Crystal	Symmetry	System	Theory	Remark	Result
BaPtGa3	I4mm	-	AM05	-	density of states within about 0.2 eV of the Fermi energy 0.486 states/eV per atom
InGa2AsSb2	P3m1	biaxial ε_∥ = -2.4%, (0001) plane	HSE06 hybrid DFT	-	computed band gap 0.00 eV
Ba4Ir2Pt2C3N	Fmmm	-	r2SCAN meta-GGA	doubtful: two programs disagree under PBEsol	formation energy from the elements -0.38 eV per atom
Sn2PtSeS5	Cm	-	rVV10	-	cell volume per atom 23.1 Å³ per atom
MgScNO	P4/mmm	-	HSEsol	-	cell volume per atom 10.4 Å³ per atom
In2GaAl3Sb6	P31m	-	GGA-PBEsol	without LO-TO splitting	ω_max(Γ) 306 cm⁻¹
VFe2	Immm	-	GGA-PBEsol	doubtful	cell volume per atom 11.4 Å³ per atom
SnSc4Se7	P-3m1	-	HISS	-	computed band gap 1.40 eV
CaY3	P-6m2	-	SCAN	-	cell volume per atom 35.0 Å³ per atom
ordered SrS0.5Te0.5	P4/mmm	-	HSE06 hybrid DFT	without LO-TO splitting	ω_max(Γ) 167 cm⁻¹
FeRh4Ge3	P4/mmm	-	r2SCAN meta-GGA	doubtful: the cell is unstable against strain in DFT	elastic stiffness coefficient c11 226.2 GPa; elastic stiffness coefficient c12 228.7 GPa; elastic stiffness coefficient c13 143.1 GPa; elastic stiffness coefficient c33 322.6 GPa; elastic stiffness coefficient c44 23.78 GPa
CaCdAsH	P63mc	uniaxial [11-20] strain of +1.5%	GAM	-	lowest ω_opt(Γ) (< 0 if imaginary) 51.93 cm⁻¹